Computed values

CuAl2 (space group I4/mcm), Br migration by the interstitial mechanism, in the slowest direction, within the (001) plane; r2SCAN + harmonic transition-state theory (remark: not checked against measurements; the small cell strains the interstitial, raising its energy; the small cell strains the saddle, raising its energy; the whole cell distorts at a saddle, so it may depend much on the cell's size; one saddle of the network is mostly a move of host atoms, with an assumed prefactor; one hop wasn't confirmed by a DFT saddle, so a barrier may be higher; most of the impurity would be trapped at vacancies, so a measured diffusivity would be lower); log10 of the diffusivity in m²/s (100 °C): -33.2; log10 of the diffusivity in m²/s (400 °C): -20.9; log10 of the diffusivity in m²/s (800 °C): -15.3; activation energy of diffusion (Arrhenius slope at 400 °C): 2.03 eV; log10 of the diffusion prefactor D0 in m²/s (400 °C): -5.7